DFT results

crystal & space group & system & theory & shortest H-Ta distance [Å] & shortest H-Si distance [Å] & distance of H from the nearest ideal Si site (a vacated one) [Å] \\
\hline
TaSi2 & P6222 & H trapped at a vacancy of Si, H next to 2 Ta and 2 Si & r2SCAN & 1.93 & 2.38 & 1.15 \\